Bi at the Σ7 (111) twist grain boundary in fcc Cu, one solute atom per 1.16 nm² | PBEsol (remark: the same calculation in r2SCAN missed its lab check) | segregation energy from a substitutional site in bulk Cu (negative if bound) (most stable site): -0.54 eV
amorphous Si₄₀O₇₀ cell representing SiOₓ at x = 1.75, reaction Si-Si + NH3 → Si-NH2 + H-Si of one molecule with one Si-Si bond, single site chosen for a low-energy TS: bond length 2.37 Å, Si under attack bound to 2 O and 2 Si, departing Si bound to 3 O and 1 Si with angles of 103°, 112° and 117° to that bond | PBE0-D3(BJ) on r2SCAN+rVV10 geometries (remark: the glass is a bond-switching model) | theoretical gap of the cell at Γ (before the molecule comes): 6.37 eV | theoretical gap of the cell at Γ (with the molecule beside it, before it reacts): 6.68 eV | theoretical gap of the cell at Γ (at the transition state): 5.95 eV | theoretical gap of the cell at Γ (in the product): 7.36 eV
bare β-Si3N4(0001), reaction ZrCl4 → ZrCl3* + Cl* (dissociative adsorption), computational cell spanning 1.50 nm^2 | RPBE//r2SCAN+rVV10 (remark: r2SCAN+rVV10 missed its lab check on barriers; a higher saddle may lie on the way; other bonds change too) | activation barrier (from the adsorbed state): 2.05 eV | transition-state energy (relative to the separated reactants): -1.39 eV | reverse barrier: 2.19 eV
gaseous PtCl3, name: platinum trichloride | G0W0@ωB97X-D3(BJ)//ωB97X-D3(BJ) (remark: not checked against measurements) | binding energy of occupied level 19 (counted from the highest, with levels of like energy grouped): 25.7 eV
hexagonal GaN, complex formed by a Ge dopant on a Ga site and a N interstitial (Ge(Ga)–Nᵢ), charge +1, spin 1/2, about C1 symmetry, nucleus: Ge with 4 N at 1.80 to 1.88 Å, part of the defect, 2.66 Å from the atom with the most spin | HSE06 (remark: the sign means little, as η is near 1) | quadrupole coupling eQVzz/h of ⁷³Ge: 15.7 MHz | field-gradient asymmetry η: 0.93
a-GaZnO (Ga:Zn = 1:1), Zn atom (bonded to 4 O; 2.52 Å from the defect) at interstitial H (charge -1; as a hydroxyl; nearest metals Zn at 2.4 Å, Zn at 2.5 Å, Ga at 2.6 Å, Ga at 2.7 Å and Zn at 2.7 Å) | r²SCAN (remark: such values missed their lab check; a learned potential made the glass; metals trap two of the electrons; includes a lasting rearrangement of the glass) | quadrupole coupling C_Q of ⁶⁷Zn: -26.4 MHz | field-gradient asymmetry η: 0.53
Mo(CH₂CHCHCH₂)₂ + CH₃CH₂I → Mo(CH₂CHCHCH₂)₂(C₂H₅)I (gas phase, oxidative addition) | ωB97M-V//ωB97X-D3(BJ) (remark: this method missed its lab check on activation energies; backside and radical paths weren't searched) | activation enthalpy at 298 K (from separated reactants, triplet path): 26.2 kJ/mol
amorphous La2Si2O7, reaction La-O + NH3 → La-NH2 + H-O of one molecule with one La-O bond, at one 2.16 Å bond picked for a low transition state and for a low product, with the attacked La bonded to 6 O, and the leaving O to 3 La at angles of 127° and 138° to the bond, in the product | r2SCAN+rVV10 (remark: a learned potential made the glass; other bonds change too; the attacked bond doesn't fully break) | distance from the attacked La to the leaving O: 2.36 Å | distance from the attacked La to the molecule's N: 2.47 Å | distance from the molecule's N to the transferred H: 2.83 Å | distance from the leaving O to the transferred H: 0.98 Å
vitreous Hf₂Si₂O₅N₂, reaction Hf-O + HCl → Hf-Cl + H-O of one molecule with one Hf-O bond, at one representative 2.22 Å Hf–O bond, attacked Hf coordinated by 4 O and 2 N, leaving O by 1 Si and 2 Hf at 93° and 135° to that bond | PBE0-D3(BJ) on r2SCAN+rVV10 geometries (remark: a learned potential made the glass) | theoretical gap of the cell at Γ (before the molecule comes): 4.96 eV
rock salt Al0.75Sc0.25N with P on 4.17% of the anion sites, zero stress, one Al₃₆Sc₁₂P₂N₄₆ special quasirandom structure (SQS) | r2SCAN+rVV10 | volume per cation site: 18.79 Å³
polar orthorhombic (Pca21) ZrO2 with Ge on 6.25% of the cation sites and Ti on 6.25% of the cation sites, stress-free, one quasi-random Zr28Ge2Ti2O64 cell, uniform polarization reversal with the polar and spacer layers swapping roles | r2SCAN+rVV10 (remark: the polar phase is strongly distorted) | mean travel of the anions relative to the cations: 0.357 Å | effective charge of an anion over its travel: -1.95 e
TiN (space group Fm-3m, no. 225), (100) cleavage with Cu replacing Ti atoms at the fracture plane, Cu coverage 2.79 nm⁻², i.e. 1 per 4 surface primitive cells, neutral supercell, 2.12 Å interplanar spacing at the cut, both fracture faces terminated by Ti and N | r2SCAN+rVV10 on r2SCAN geometries (remark: not checked against measurements) | change in the relaxed work of separation per Cu atom (its segregation energy from the crystal to the new surface, negative if it embrittles): -0.52 eV | relative change in the relaxed work of separation (from the pure crystal's): -6.5 % | relaxed work of separation (both faces together): 3.35 J/m²
amorphous HfSiO4, reaction Hf-O + CH3OH → Hf-OCH3 + H-O of one molecule with one Hf-O bond, at one 2.02 Å bond picked as typical, with the attacked Hf bonded to 6 O, and the leaving O to 3 Hf at angles of 113° and 147° to the bond, with the molecule beside it, before it reacts | r2SCAN+rVV10 (remark: a learned potential made the glass; other bonds change too) | distance from the attacked Hf to the leaving O: 2.03 Å | distance from the attacked Hf to the molecule's O: 3.68 Å | distance from the molecule's O to the transferred H: 1.01 Å | distance from the leaving O to the transferred H: 3.34 Å
4H-SiC (space group P6₃mc, no. 186), Pt dopant on a Si site (Pt(Si)), 4H polytype, charge -2, spin 1, on the hexagonal site of Si, about C3v symmetry, nucleus: Si with 4 C at 1.82 to 1.91 Å, 3.1 Å from the atom with the most spin, mean of 3 alike | r2SCAN on HSE06 geometries (remark: the ground state is unsure; the isotropic part lacks core polarization) | isotropic ²⁹Si hyperfine coupling a: 4.91 MHz | axial ²⁹Si hyperfine coupling b (A∥ = a + 2b): -0.40 MHz
GaF₃(01-12) plus one GaF₃ unit, reaction Ga* + 3 F* + Zn(C2H5)2(g) → GaF2(C2H5)(g) + ZnF(C2H5)(g) at the added Ga atom (originally bonded to 6 F), in-plane supercell area: 2.01 nm2 | HSE06-D3(BJ)//r2SCAN+rVV10 (remark: r2SCAN+rVV10 missed its lab check on which materials etch) | overall reaction energy per atom removed: 1.77 eV
oxygen interstitial defect in a-In-Zn-O, In/Zn = 1/1, site whose q = 0 relaxed structure is a peroxide, cation distances 1.96 Å (Zn) and 2.09 Å (Zn) for one O, 2.06 Å (Zn) and 2.13 Å (In) for the other | DD-PBE0 (remark: a learned potential made the glass; not checked against measurements, and a related check on crystals missed; a single hole may be bound too weakly; one site in one model) | effective correlation energy U: -1.15 eV
amorphous In-Ga-Zn oxide (In:Ga:Zn = 5:1:6), In atom (bonded to 6 O at 2.13 to 2.36 Å), defect-free, quenched sample 7 | HSE06 on r2SCAN geometries (remark: such values missed their lab check, which had only other elements; a learned potential made the glass) | quadrupole coupling C_Q of ¹¹⁵In: 232 MHz
reaction Al(CH₃)₂* + ZrI₄* → Al(CH₃)₂I* + ZrI₃* on Al-terminated D023-ZrAl₃(110) | r2SCAN+rVV10//rev-vdW-DF2 (remark: this method puts whole depositions too far uphill) | reaction energy (each species adsorbed separately): 0.34 eV
PtOCp adsorbed on Pt(111) | r2SCAN+rVV10//rev-vdW-DF2 (remark: the same calculation in rev-vdW-DF2 missed its lab check; an adsorbate's ring lies on the surface, and has nearly left its metal) | formation energy (against Pt(s), CH4(g), H2O(g) and H2(g)): 6.80 eV
Mn adatom on bare GaAs(110) | transition-state theory on HSE06//r2SCAN+rVV10 with r2SCAN+rVV10's prefactor (remark: the same calculation in r2SCAN+rVV10 missed its lab check on barriers) | rate per path of hopping in the easiest direction (25 °C): 200000 s⁻¹ | rate per path of hopping in the easiest direction (100 °C): 5.3e+06 s⁻¹ | rate per path of hopping in the easiest direction (250 °C): 2.2e+08 s⁻¹ | rate per path of hopping in the easiest direction (400 °C): 1.7e+09 s⁻¹
monoclinic ZrO₂ (space group P2₁/c, no. 14), Sr dopant on a Zr site (Sr(Zr)), M_tot = 0 μ_B at q = 0, M_tot = 1 μ_B at q = -1, metastable state at q = 0 | r²SCAN (remark: one charge is never the lowest (negative U); the host also self-traps holes; such barriers missed their lab check, and real ones can be far lower) | classical capture barrier from the configuration-coordinate curves (hole capture at charge -1): 0.43 eV
a-InGaO (In:Ga = 2:1), O atom (bonded to 4 In; 3.61 Å from the defect) at an O vacancy holding one H (charge -1; as H on metal; the missing O was bonded to 1 In and 2 Ga; nearest metals In at 1.5 Å, Ga at 2.1 Å, Ga at 2.1 Å, In at 3.2 Å and Ga at 3.4 Å) | r²SCAN (remark: such values missed their lab check; a learned potential made the glass; the structure isn't a minimum in HSE06; it may ionize in a larger cell; metals trap two of the electrons, and in HSE06 such forms are almost never as stable as charge +1) | quadrupole coupling C_Q of ¹⁷O: 1.40 MHz | field-gradient asymmetry η: 0.82
Si(100)-p(2×2) (clean, buckled dimers), gain peak (mostly the C-H stretch of CH3 bonded to N) in the infrared difference spectrum (after less before, reacting groups only, field normal to the surface, 20 cm-1 line width) of the step HfCp(NMe2)3 → Hf(C5H5)(NMe2)2* + NMe2*, slab model with a cell area of 1.2 nm² | r2SCAN+rVV10 (remark: the product may have lower forms) | harmonic wavenumber: 2986 cm-1
a-InGaO (In:Ga = 1:1), H on metal at interstitial H (charge -1) | r²SCAN (remark: such values missed their lab check, which had only other elements; a learned potential made the glass; some sites include a lasting rearrangement of the glass; most sites probably have a lower form) | size of the quadrupole coupling C_Q of ²H (mean over 32 sites): 0.069 MHz | size of the quadrupole coupling C_Q of ²H (lowest of 32 sites): 0.032 MHz | size of the quadrupole coupling C_Q of ²H (highest of 32 sites): 0.106 MHz | scatter (1σ) of the size of the quadrupole coupling C_Q of ²H (over 32 sites): 0.021 MHz | size of the quadrupole coupling C_Q of ²H (mean over the 3 sites where it's bonded to 2 Ga): 0.071 MHz | size of the quadrupole coupling C_Q of ²H (mean over the 4 sites where it's bonded to 1 In): 0.056 MHz